At the CCSD(T)//ωB97X-D3(BJ) level, gas-phase CH2NH2 fragmentation yielding NH2 and CH2 (parent molecule: aminomethyl radical) (remark: not checked against measurements) shows a bond dissociation energy (BDE) at 0 K of 4.28 eV.
At the ωB97M-V//ωB97X-D3(BJ) level, the splitting of a free BHCl molecule into neutral BH and Cl fragments (remark: not checked against measurements) shows a bond dissociation energy (BDE) at 0 K of 4.40 eV.
According to CCSD(T)//ωB97X-D3(BJ), the splitting of a free RuCl3(OH) molecule into neutral RuCl2(OH) and Cl fragments (remark: not checked against measurements; some of this molecule's thresholds have a large triples correction; a ground state's spin is unsure) has a bond dissociation energy (BDE) at 0 K of 2.54 eV.
According to r2SCAN-D4//ωB97X-D3(BJ), gas-phase PH2(SiH3) fragmentation yielding PH2 and SiH3 (remark: not checked against measurements) has a bond dissociation energy (BDE) at 0 K of 2.82 eV.